Calculated properties

rev-vdW-DF2 with HSE06 band edges gives Ba on Ga's site in zinc-blende GaP in F-43m (with the pure elements as reservoirs) (remark: not converged with the cell's size; not checked against measurements) an E_form (EF at midgap) of 1.94 eV and a preferred defect charge q with the electron chemical potential at mid-gap of -1 e.

r²SCAN with HSE06 band edges predicts that tantalum replacing aluminum in normal spinel magnesium aluminum oxide (Δμi = 0 for all elements, relative to the elemental phases) (remark: not checked against measurements) has an E_form (EF at midgap) of 2.44 eV and a preferred defect charge q with the electron chemical potential at mid-gap of 2 e.

HSE06 hybrid DFT predicts that Er on Mg's site in Mg3CdTe4 in P-43m (an ordered alloy, with the pure elements as reservoirs) (remark: the guest's 4f shell is frozen; not checked against measurements) has an E_form (EF at midgap) of -0.61 eV, a preferred defect charge q with the electron chemical potential at mid-gap of 1 e, a ΔEf(q = +1) with the Fermi energy at the VBM of -1.98 eV and a ΔEf(q = -1) with the Fermi energy at the VBM of 3.09 eV.

r²SCAN+rVV10 with HSE06 band edges gives iodine replacing tellurium in Bi₃SbTe₆ in R3̄m (ordered-alloy cell, site 3a, Bi coordination number 6, mean distance to these Bi atoms 3.26 Å, with elemental reference states as the atomic chemical potentials) (remark: not checked against measurements) an E_form (EF at midgap) of -0.09 eV and a preferred defect charge q with the electron chemical potential at mid-gap of 1 e.

rev-vdW-DF2 with HSE06 band edges predicts that cadmium replacing zinc in zinc(II) selenide (ZnSe) (Δμi = 0 for all elements, relative to the elemental phases) (remark: not checked against measurements) has an E_form (EF at midgap) of 0.41 eV and a preferred defect charge q with the electron chemical potential at mid-gap of 0.00 e.

rev-vdW-DF2 with HSE06 band edges predicts that chromium replacing antimony in stibnite (antimony sulfide) (Wyckoff 4c, CN = 5 (S), d_avg = 2.70 Å, μi = μi(elemental phase)) (remark: not checked against measurements) has an E_form (EF at midgap) of -0.42 eV and a preferred defect charge q with the electron chemical potential at mid-gap of 0.00 e.

r²SCAN+rVV10 with HSE06 band edges predicts that ruthenium replacing aluminum in Al₂SbAs in P4̄m2 (ordered alloy, chemical potentials referenced to the elemental phases) (remark: not checked against measurements) has an E_form (EF at midgap) of 2.49 eV and a preferred defect charge q with the electron chemical potential at mid-gap of 0.00 e.

HSE06 hybrid DFT gives ruthenium in an interstitial position in InAl₃P₄ in P4̄3m (ordered alloy, chemical potentials referenced to the elemental phases) (remark: a lower state may be missing; a hybrid suits this metal reservoir poorly; not checked against measurements) an E_form (EF at midgap) of 2.02 eV, a preferred defect charge q with the electron chemical potential at mid-gap of 1 e, a ΔEf(q = +2) with the Fermi energy at the VBM of 0.10 eV, a ΔEf(q = +1) with the Fermi energy at the VBM of 0.82 eV, a ΔEf(q = 0) with the Fermi energy at the VBM of 2.07 eV and a ΔEf(q = -1) with the Fermi energy at the VBM of 4.17 eV.

HSE06 hybrid DFT gives scandium replacing bismuth in rhombohedral bismuth(III) selenide (Δμi = 0 for all elements, relative to the elemental phases) (remark: a hybrid suits this metal reservoir poorly; not checked against measurements) an E_form (EF at midgap) of -3.81 eV, a preferred defect charge q with the electron chemical potential at mid-gap of 0.00 e and a ΔEf(q = 0) with the Fermi energy at the VBM of -3.81 eV.

HSE06 hybrid DFT predicts that gadolinium replacing aluminum in YAG (yttrium aluminum garnet) (Wyckoff 16a site with 6 O neighbours, mean distance 1.92 Å, chemical potentials set to the elemental phases) (remark: the guest's 4f shell is frozen; not checked against measurements) has an E_form (EF at midgap) of 0.56 eV, a preferred defect charge q with the electron chemical potential at mid-gap of 0.00 e and a ΔEf(q = 0) with the Fermi energy at the VBM of 0.56 eV.

rev-vdW-DF2 with HSE06 band edges gives rhenium replacing indium in indium(III) nitride (InN) (Δμi = 0 for all elements, relative to the elemental phases) (remark: an unsure finite-size correction; not checked against measurements) an E_form (EF at midgap) of -1.89 eV and a preferred defect charge q with the electron chemical potential at mid-gap of 4 e.

rev-vdW-DF2 with HSE06 band edges predicts that Pd on Cd's site in zinc-blende CdTe in F-43m (with the pure elements as reservoirs) (remark: not checked against measurements) has an E_form (EF at midgap) of 1.70 eV and a preferred defect charge q with the electron chemical potential at mid-gap of 0.00 e.